Computed values

monoclinic Y8Sc23VO48 [P2] | r2SCAN meta-GGA (remark: the magnetic order is undecided) | net moment 0.03 μB/atom
monoclinic Mg2NiO3 [C2/m] | r2SCAN meta-GGA | net moment 0.00 μB/atom
rhombohedral Ca2FeNi16 [R3m] | r2SCAN meta-GGA | net moment 0.66 μB/atom
hexagonal EuGdPd2P2 [P63/mmc] | r2SCAN meta-GGA (remark: the magnetic order is undecided) | net moment 0.00 μB/atom
tetragonal Ca2HgN2 [I4/mmm] | r2SCAN meta-GGA | net moment 0.00 μB/atom
Bi4Te3Se3 [Cm] | optB86b-vdW | net moment 0.00 μB/atom
orthorhombic CuGeON [Pmc21] | HSE06 hybrid DFT | net moment 0.00 μB/atom
tetragonal Hg2Cd3SeS4 [I-4m2] | HSEsol | net moment 0.00 μB/atom